Calculated properties

We ran DFT-PBEsol on ordered CsAg₂Cl₂I₀.₅Br₀.₅ (Pm, No. 6) and found that its mean distance from Cs to its 6 nearest neighbours is 3.504 Å.